First-principles data

crystal, space group, case, experimental value, method, remark, result
(100) NiZrGeAs surface, "P4/nmm, No. 129", 3.7 Å film, -, r2SCAN meta-GGA, -, workfunction 4.22 eV
HCoO₂, "R3̄m, No. 166", "neutral Co vacancy, 64-atom cell", -, r2SCAN+rVV10, doubtful: the cell's symmetry or starting geometry may have kept it from a lower structure, calculated largest E_g near the Fermi energy 1.212 eV; calculated electronic gap between occupied and empty levels 0.000 eV
CuSbS, "Pnma, No. 62", "Bi substituting for Sb, 1 in 8", -, ωB97X, doubtful, calculated largest E_g near the Fermi energy 4.939 eV; calculated electronic gap between occupied and empty levels 4.939 eV
FeCoNi₃, "Cmcm, No. 63", -, -, MACE-MPA-0 (machine-learned potential), -, Voigt–Reuss–Hill shear modulus 100.9 GPa; Young's modulus (Voigt–Reuss–Hill average) 259.6 GPa; isotropic Poisson ratio (VRH) 0.287; polycrystalline longitudinal sound velocity 6.245 km/s; S-wave velocity of the polycrystalline material 3.415 km/s; Debye characteristic temperature from elastic data 507.2 K
TaNi₇As₂, "I4/mmm, No. 139", "neutral Ta vacancy, 50-atom cell, from the pure elements", -, r2SCAN+rVV10, -, defect formation energy 2.06 eV
Nb₁₁CuO₁₂, "I4/mmm, No. 139", -, -, WC, -, DOS near E_F (about ±0.4 eV) 0.426 states/eV per atom
CoI3, R-3, "sheet, 1 layer", -, HSE12s+SOC, -, electron affinity 4.11 eV
Ti₆CSb, "R3̄, No. 148", "Ge substituting for Sb, 1 in 4", -, HSE06 hybrid DFT, -, substitutional energy 0.15 eV
Ti4CrCN4, C2/m, "neutral C-on-N antisite (next to 2 Cr and 4 Ti), 30-atom cell", -, BEEF-vdW, not the ground state, DOS near E_F (about ±0.4 eV) 0.419 states/eV per atom; spin polarization ratio near the Fermi energy 0.51 %; net spin magnetisation per cell 4.387 μB; max. atomic spin moment m_s 2.050 μB
(010) BaCu₂P₄ surface, "Fddd, No. 70", 12.6 Å film, -, r2SCAN meta-GGA, -, workfunction 3.61 eV
HfZrMoZn, "F4̄3m, No. 216", "neutral Hf vacancy, 32-atom cell", -, r2SCAN meta-GGA, -, DOS near E_F (about ±0.4 eV) 0.781 states/eV per atom
Ti₃Ga₂, "C2/m, No. 12", -, -, DFT (PBEsol), -, DOS near E_F (about ±0.4 eV) 0.909 states/eV per atom; spin polarization ratio near the Fermi energy -2.23 %; max. atomic spin moment m_s 0.334 μB
(110) cerium(IV) silicate surface, "I4₁/amd, No. 141", 4.9 Å film, -, HSE06 hybrid DFT, -, calculated minimum direct band gap 3.378 eV
(100) YPd₃Au₄ surface, "Immm, No. 71", 9.9 Å film, -, GAM, -, workfunction 4.25 eV
(112̄0) BaPdNiGa surface, "R3m, No. 160", 8.6 Å film, -, r2SCAN meta-GGA, -, calculated electronic band gap 0.00 eV
Ba₂IrGaN, "P4/mmm, No. 123", -, -, r2SCAN+SOC, -, DOS near E_F (about ±0.4 eV) 0.584 states/eV per atom
Ba₂YPdO₆, "Fm3̄m, No. 225", "Zr substituting for Y, 1 in 4", -, r2SCAN meta-GGA, -, substitutional energy -2.23 eV
ScAl₂GaO₆, "R3, No. 146", "Zn substituting for Al (site 2 of 2), 1 in 8", -, r2SCAN meta-GGA, -, substitutional energy 6.11 eV
KScTi₂O₆, "C2/c, No. 15", -, -, WC, -, electron effective mass m* 1.71 m_e
Pt₂PdSi₄, "R3̄m, No. 166", "Au substituting for Pt, 1 in 8", -, r2SCAN meta-GGA, -, substitutional energy 1.94 eV
(110) Ta₄Mo₅ surface, "I4/mmm, No. 139", 20.3 Å film, -, r2SCAN meta-GGA, -, γ_surf 2.83 J/m2
YZr₂N₃, "I4/mmm, No. 139", "C substituting for N (next to 1 Y and 5 Zr), 1 in 15", -, r2SCAN meta-GGA, -, cell length a 3.317 Å; cell parameter along the c axis 14.05 Å; average bond length at the dopant site (6 nearest neighbors) 2.318 Å; per-atom volume change ΔV/V_0 0.645 %
Sc3RhGa3Si2, P-62m, "(10-10) surface, 11.3 Å film", -, DFT (PBEsol), -, γ_surf 1.51 J/m2
(112̄0) Sc₄Ag₂CuAl surface, "R3̄m, No. 166", 7.1 Å film, -, HSE06 hybrid DFT, doubtful: it includes the strain energy of another functional's geometry, γ_surf 1.31 J/m2
brownmillerite-type dicalcium aluminate, -, "Ga substituting for Al (6-fold site), 1 in 8", -, r2SCAN meta-GGA, -, substitutional energy 3.13 eV
BaPt₂Sb₂, "C2/m, No. 12", -, -, MACE-MPA-0 (machine-learned potential), without LO-TO splitting, highest optical phonon frequency at Γ 143 cm⁻¹
Li₃Ge, "Immm, No. 71", -, -, r2SCAN meta-GGA, -, DOS near E_F (about ±0.4 eV) 0.317 states/eV per atom
Cs2PdS2, Immm, -, -, DFT (PBEsol), -, S-wave velocity of the polycrystalline material 1.714 km/s; Debye characteristic temperature from elastic data 188.0 K
Ag₄In₄Te₇Se, "P1, No. 1", -, -, DFT (PBEsol), -, volume per atom 32.4 A^3/atom
copper zinc silicon sulfide, "Fmm2, No. 42", -, "Cu2ZnSiS4 (α, orthorhombic): band gap 3.04 eV", HLE16, -, calculated electronic band gap 2.42 eV
Hg2SSe, I-42d, -, -, r2SCAN meta-GGA, -, cell length a 6.057 Å; cell parameter along the c axis 12.09 Å
ScIr3B2, P6/mmm, "Mg substituting for Sc, 16.7% Mg", -, HSE03, doubtful: the cell's symmetry or starting geometry may have kept it from a lower structure, DOS near E_F (about ±0.4 eV) 0.174 states/eV per atom